First-principles data

[r²SCAN+rVV10] P-4m2 InGaP2(001) [zincblende (100)] on P4/nmm PrOCl(001): work of separation = 0.61 J/m², shortest distance across = 2.70 Å, interface dipole = 0.12 eV